First-principles data

Ir2TaO6 (P4_2/mnm) by r2SCAN => total magnetic moment per atom 0.10 μB/atom
SnGe2Si (R3) by HSE06 => total magnetic moment per atom 0.00 μB/atom
ZrTa2PbC2 (P-3m1) by r2SCAN => total magnetic moment per atom 0.00 μB/atom
ZnAlPSe (Pmn2_1) by r2SCAN => total magnetic moment per atom 0.00 μB/atom